Computed values

Formula & Symmetry & System & Method & Remark & Result \\
\hline
the reaction 3 [Al(N(CH3)2)3]2(g) + 4 Ti(CH3)Cl3(g) → TiAl2(s) + 4 Al(N(CH3)2)2(CH3)(g) + 3 TiCl4(g) + 10 CH3NCH2(g) + 5 H2(g) & - & - & r2SCAN+rVV10//rev-vdW-DF2 & this method missed its lab check, putting depositions too far uphill & ΔE$_{el}$ for the reaction 20.84 eV; Gibbs free energy of reaction at 200 °C and 1 bar partial pressure of each gas 7.32 eV; Gibbs free energy of reaction at 300 °C and 1 bar partial pressure of each gas 4.90 eV; Gibbs free energy of reaction at 400 °C and 1 bar partial pressure of each gas 2.48 eV \\
aqueous-phase reaction of Si(OH)$_{3}$-OH with HF and H$_{3}$O⁺ that breaks the Si–O bond & - & 3 further explicit waters, etchant at 1 mol/L, its parts already together, associative path & DLPNO-CCSD(T)/CBS//B3LYP-D4 plus ωB97M-V/SMD solvation & this method missed its lab check & Gibbs energy change ΔG for forming the prereaction complex from the separated reactants at 25 °C 28.1 kJ/mol; Gibbs activation energy ΔG‡ of TS1 measured from the separate reactants (3 H transfers with formation of the Si-F bond, 25 °C) 67.3 kJ/mol; ΔG of the adduct intermediate with respect to the separate reactants at 25 °C 12.2 kJ/mol; Gibbs free energy change ΔG on going from the separated reactants to the second TS (Si–O scission) at 25 °C 20.6 kJ/mol; ΔG of the product complex vs. separated reactants (25 °C) -7.0 kJ/mol \\
magnesium oxide (MgO) & - & Cu-for-Mg substitution ($\mathrm{Cu_{Mg}}$), charge -1, no free-carrier scattering, 1e20 defects/cm³ & PBEsol (partly with r2SCAN force constants) + T-matrix and Boltzmann transport & the same calculation in r2SCAN missed its lab check on dopants that give free carriers; the defect's scattering is probably a little low & lattice thermal conductivity κ$_{L}$ at room temperature including only the force-constant perturbation of the defect 44.7 W/(m·K) \\
OsAl intermetallic & Pm$\bar{3}$m & Al on the Os site ($\mathrm{Al_{Os}}$) & RPBE + dilute-defect thermodynamics & not checked against measurements; uses lower magnetic states in which it wasn't relaxed & effective defect formation energy E$_{f}$,eff from the local Arrhenius slope of concentration at 300 °C, stoichiometric compound 1.03 eV; apparent activation energy of defect formation at 300 °C for a 0.2 at.% Al excess 0.00 eV; apparent activation energy of defect formation at 300 °C for a 0.2 at.% Os excess 2.05 eV \\
gaseous CH3C(CH2)NCCH2 & - & 10 Pa in 100 Pa of N2 & unimolecular rate theory on ωB97M-V//PBE0-D3(BJ) & this method missed its lab check on main-group rates; faster routes may be missing & common logarithm of the upper bound to the total one-step unimolecular thermal decomposition rate in s⁻¹ at 100 °C -19.4; common logarithm of the upper bound to the total one-step unimolecular thermal decomposition rate in s⁻¹ at 200 °C -11.1; common logarithm of the upper bound to the total one-step unimolecular thermal decomposition rate in s⁻¹ at 300 °C -5.8; common logarithm of the upper bound to the total one-step unimolecular thermal decomposition rate in s⁻¹ at 400 °C -2.1; temperature at which the upper bound on the total single-step unimolecular decomposition rate constant reaches 0.01 s⁻¹ 405 °C \\
gas-phase dissociative ionization e⁻ + In(NEtMe)3 → In(NEtMe)2 + NEtMe⁺ (rearranged) + 2 e⁻ & - & - & r2SCAN-D4//ωB97X-D3(BJ) & not checked against measurements & 0 K thermochemical threshold energy 7.28 eV \\
the aqueous conversion of [NbOF2(OH)(H2O)2] (distorted octahedral, singlet) to [NbOF2(OH)(H2O)] (trigonal bipyramidal, singlet) & - & balanced by liquid water & r2SCAN-D4/SMD//B3LYP-D4 with no outer waters & not checked against measurements & Gibbs energy change under standard-state conditions at 25 °C 18.4 kJ/mol \\
splitting of adsorbed CH$_{3}$CH$_{2}$CH$_{2}$C into adsorbed CH$_{3}$CH$_{2}$CHC and one hydrogen adatom on the silicon-terminated (10$\bar{1}$1) plane of hexagonal MoSi$_{2}$ & - & - & harmonic transition-state theory on RPBE//rev-vdW-DF2 & - & log10 of the forward rate coefficient in s⁻¹ at 200 °C 8.4; log10 of the forward rate coefficient in s⁻¹ at 300 °C 9.1; log10 of the forward rate coefficient in s⁻¹ at 400 °C 9.7; log10 of the backward rate constant in site⁻¹ s⁻¹ at 300 °C and unit coverages 8.1 \\
gas-phase insertion Al(CH3CH(CH3)O)(CH3)2 + SiCl2 → Al(CH3CH(CH3)O)(SiCl2CH3)(CH3) & - & - & ωB97X-D3(BJ) & - & Hirshfeld partial charge on Al in the reaction product 0.52 e; Hirshfeld partial charge on Si in the reaction product 0.21 e \\
4H-SiC(0001) with a monolayer of H (one on each outermost Si atom) & - & etch step (*C)3SiH + HF(g) + HF(g) → (*C)3SiF + HF(g) + H2(g) (HF replacing H, with a second HF as the proton's relay), 0.98 nm² cell & RPBE//r2SCAN+rVV10 & r2SCAN+rVV10 missed its lab check on barriers; on the hexagonally stacked one of this polytype's two terraces & energy barrier from the adsorbed reactants to the transition state 1.86 eV; relative TS energy (separated reactants = 0) 1.70 eV; reverse activation energy relative to the adsorbed products 2.90 eV \\
amorphous HfO2 between Ti3AlC(001) electrodes & - & model's 8 O atoms bonded to two Hf and one Ti in the amorphous HfO2 in a stack & PBEsol on r2SCAN geometries & atoms' shifts narrowly missed their lab check; one small model of the interface; the stack's own moments are left out; the shift's zero is unsure by a few tenths of an eV & site-averaged initial-state O 1s XPS shift relative to the mean line 3 to 5.5 Å away from the metal in amorphous HfO$_{2}$ 0.03 eV; lowest oxygen 1s core-level binding-energy shift (initial state) from the average over the amorphous HfO$_{2}$ region 3 to 5.5 Å from the metal -0.31 eV; highest O 1s binding energy shift in the initial-state approximation, relative to the average binding energy in amorphous HfO$_{2}$ at 3–5.5 Å from the metal 0.39 eV \\
hafnon (HfSiO$_{4}$) & - & H interstitial ($\mathrm{H_{i}}$) & DFT-HSE06 & - & d$_{NN}$(H–O) at q = +1 1.00 Å; d$_{NN}$(H–Si) at q = -1 1.60 Å \\
gas-phase dissociation TeHPh⁻ → TePh + H⁻ & - & - & ωB97M-V//ωB97X-D3(BJ) & not checked against measurements; the ion is at best metastable & 0 K dissociation energy 1.70 eV \\
Si_S in free-standing monolayer 2H-WS$_{2}$ & - & - & r2SCAN+rVV10 & a lower bound, as the guest's own compounds aren't counted; not checked against measurements & energy of formation when neutral, tungsten-rich, taking silicon from its diamond-structure crystal 2.87 eV; energy of formation when neutral, sulfur-rich, taking silicon from its diamond-structure crystal 4.15 eV \\
the reaction AlClF* → AlF* + Cl* on Al/Ni-terminated NiAl(110) & - & - & r2SCAN+rVV10//rev-vdW-DF2 & this method puts whole depositions too far uphill & ΔE$_{rxn}$ (species adsorbed separately) 0.54 eV \\
Ir(CH3C(O)CHC(CH2)O)(CO)2 adsorbed on Si-terminated IrSi(011) (axes b < a < c) & - & - & rev-vdW-DF2 & a bond is so stretched that an adsorbate may be little more than its pieces & max. Ir-C bond length (adsorbate) 1.89 Å \\